Q: What does PBE give for PdNiGeSi in P21/m (remark: doubtful: it includes the strain energy of another functional's geometry)?
A: The formation energy is -0.38 eV/atom.

Q: What does MACE-MPA-0 (machine-learned potential) give for O3Pa2S in Pn-3m, No. 224?
A: The formation energy is -2.84 eV/atom.

Task: estimate the PBE+D3(BJ) result for MoReS4 in C2/m.
Answer: formation energy -0.71 eV/atom

Task: estimate the SevenNet-l3i5 (machine-learned potential) result for W4Mo in Fmmm.
Answer: formation energy -0.02 eV/atom

Task: estimate the PBEsol result for a nanosheet of BrCl5Mg3.
Answer: formation energy -1.88 eV/atom

Q: What does SCAN give for Ge2N8Si3Zr in Pm, No. 6 (remark: doubtful: it includes the strain energy of another functional's geometry)?
A: The formation energy is -0.88 eV/atom.

Task: estimate the AM05 result for TaN in P-62m (remark: doubtful: it includes the strain energy of another functional's geometry).
Answer: formation energy -1.47 eV/atom
In experiments on TaN (phase not stated), the formation enthalpy is -58.2 kcal/mol (298 K).

Q: What does revTPSS give for In5GaSb6 in Pm (remark: doubtful: it includes the strain energy of another functional's geometry)?
A: The formation energy is -0.03 eV/atom.

Task: estimate the PBEsol result for CaS3Zr in Pnma, No. 62.
Answer: formation energy -1.82 eV/atom

Q: What does PBE+D3(BJ) give for a nanosheet of BrOTi in Pmmn, No. 59 (1 layer)?
A: The formation energy is -2.21 eV/atom.

Task: estimate the PBE+D3(BJ) result for a nanosheet of Sb2Se3 in Pnma, No. 62 (1 layer).
Answer: formation energy -0.13 eV/atom

Task: estimate the PET-OMAD-S (machine-learned potential) result for CdHg4Te6Zn in C2, No. 5.
Answer: formation energy -0.16 eV/atom

Q: What does MACE-MPA-0 (machine-learned potential) give for CoNi4Y in Cmmm, No. 65?
A: The formation energy is -0.26 eV/atom.

Task: estimate the PBE+D3(BJ) result for Nb2S3Te in Pmn21, No. 31.
Answer: formation energy -0.99 eV/atom

Task: estimate the LDA result for AlI2Ti5 in I4/mmm, No. 139 (remark: doubtful: it includes the strain energy of another functional's geometry).
Answer: formation energy -0.51 eV/atom

Task: estimate the MACE-MPA-0 (machine-learned potential) result for Zn2SnO4 in Pbam.
Answer: formation energy -1.64 eV/atom